| formula | case | method | remark | result |
|---|---|---|---|---|
| L12 Al3Sc(111) / C11b WSi2(110) junction | bottom-up sequence, lattice matching 4:7 (surface cells), largest strain 2%, in-plane rotation of close-packed rows 10° per successive crystal | DFT-r2SCAN | an idealized interface | net Bader charge per unit area on the bottom Al3Sc layer 6.5 e/nm²; net Bader charge per area of the upper WSi2 -6.5 e/nm² |
| L12 Al3Sc(111) / MnP-type NiSi(010) junction | listed from the bottom up, strained by up to 1.9%, each crystal's close-packed rows turned from the last one's by 14° | DFT-r2SCAN | an idealized interface | net Bader charge per unit area on the bottom Al3Sc layer 8.3 e/nm²; net Bader charge per area of the upper NiSi -8.3 e/nm² |